First-principles data

When an F atom (in F5W; bonded to W; F-W 1.83 Å; one of 2 alike) of reacted WF6 (split into F5W (on In and O) and F (on In)) on bare (111) surface of cubic bixbyite In2O3 (coverage 0.56 per nm²) is calculated with r2SCAN on r2SCAN+rVV10 geometries (remark: other products may be lower; less sure, as electrons probably drifted into a level that the hole pulls down), the Bader charge of F (with the core hole, counting its charge) is 0.07 e and the adsorbate's gain of Bader electrons with the core hole (which overstates the charge transfer) is 0.31.

When La on Ca's site next to O on F's site in CaF2 in Fm-3m (charge 0, atom: F with 3 Ca at 2.38 to 2.39 Å and 1 La at 2.45 Å, 2.5 Å from the defect) is calculated with r2SCAN meta-GGA, the Bader charge of F (ground state) is -0.84 e and the change in the Bader charge of F (from the perfect crystal) is 0.01 e.

When an F atom (in F3S; bonded to S; F-S 1.56 Å; one of 2 alike) of reacted SF4 (split into F3S (on O) and F (on Al)) on bare α-Al2O3(0001) (coverage 0.73 per nm²) is calculated with r2SCAN on r2SCAN+rVV10 geometries (remark: other products may be lower), the Bader charge of F (ground state) is -0.67 e and the range of the initial-state F 1s shifts over the like atoms (highest less lowest) is 0.10 eV.

We ran r2SCAN on r2SCAN+rVV10 geometries on an F atom (in ClF; bonded to Cl, and to Hf of the surface) of reacted ClF3 (split into ClF2 (on Hf) and F (on Hf)) on amorphous HfO2 with 6.7 F per nm² (coverage 0.84 per nm²) (remark: one small patch, and a learned potential made the glass; the surface is metastable, as it has a lower form; other products may be lower) and found that its Bader charge of F (ground state) is -0.50 e.

When the (F(O) + N(O)) complex in cubic scandium oxide in No. 206 (charge 0, atom: F with 4 Sc at 2.15 to 2.33 Å and 4 O at 2.71 to 2.76 Å, part of the defect) is calculated with r2SCAN meta-GGA, the Bader charge of F (ground state) is -0.84 e.

We ran r2SCAN on r2SCAN+rVV10 geometries on an F atom (bonded to 3 La of the surface; F-surface La 2.45 to 2.60 Å; one of 2 alike) of reacted NF3 (split into NO (with O from the slab, on La and O) and 3 × F (on La)) on bare hexagonal La2O3(0001) (coverage 0.83 per nm²) (remark: other products may be lower) and found that its Bader charge of F (ground state) is -0.82 e and its range of the initial-state F 1s shifts over the like atoms (highest less lowest) is 0.07 eV.

When a surface F atom (bonded to Sn of the adsorbate; 0.4 Å above the adsorbate-free surface's top heavy atom) beside reacted Sn(NMe2)4 (split into C6H18FN3Sn (with F from the slab, with no bond to the surface) and C2H6N (on Si)) on F-terminated Si(100)-(2×1) (one F per dimer atom) (coverage 0.85 per nm²) is calculated with r2SCAN on r2SCAN+rVV10 geometries (remark: other products may be lower), the Bader charge of F (ground state) is -0.76 e and the Bader charge of F (with the core hole, counting its charge) is -0.04 e.

When an F atom (bonded to 3 Pd of the surface; one of 2 alike) of reacted F2 (split into 2 × F (on Pd)) on pristine Pd(111) (coverage 0.95 per nm²) is calculated with r2SCAN on r2SCAN+rVV10 geometries (remark: other products may be lower), the Bader charge of F (ground state) is -0.63 e, the Bader charge of F (with the core hole, counting its charge) is -0.05 e and the adsorbate's gain of Bader electrons with the core hole (which overstates the charge transfer) is 0.42.

When F trapped at a vacancy of Ta in TaB2 in P6/mmm (F next to 1 B, host B displaced off the lattice sites) is calculated with r2SCAN meta-GGA (remark: the real crystal is probably full of vacancies, unlike this ideal one), the Bader charge of F is -0.94 e and the Bader volume of F is 8.2 Å³.

We ran r2SCAN on r2SCAN+rVV10 geometries on an F atom (bonded to 2 Ga of the surface) of reacted MoF6 (split into F4Mo (on Ga and O) and 2 × F (on Ga)) on β-Ga2O3 (010) surface without adsorbates (coverage 0.73 per nm²) (remark: the surface is metastable, as it has a lower form; other products may be lower) and found that its Bader charge of F (ground state) is -0.73 e, its Bader charge of F (with the core hole, counting its charge) is 0.00 e and its adsorbate's gain of Bader electrons with the core hole (which overstates the charge transfer) is 0.21.

We ran r2SCAN on r2SCAN+rVV10 geometries on an F atom (bonded to C, and to Zr of the surface) of intact adsorbed CHF3 on surface-hydroxylated m-ZrO2(-111) (4.5 OH_br/nm²) (coverage 0.75 per nm²) and found that its Bader charge of F (ground state) is -0.69 e, its Bader charge of F (with the core hole, counting its charge) is 0.04 e and its adsorbate's gain of Bader electrons with the core hole (which overstates the charge transfer) is 0.09.

We ran r2SCAN on r2SCAN+rVV10 geometries on an F atom (in F5W; bonded to W) of the adsorbed product of the step WF6 → WF5* + F* on bare Co(0001) (coverage 1.19 per nm²) (remark: the product may have lower forms) and found that its Bader charge of F (ground state) is -0.59 e, its Bader charge of F (with the core hole, counting its charge) is 0.03 e and its adsorbate's gain of Bader electrons with the core hole (which overstates the charge transfer) is 0.83.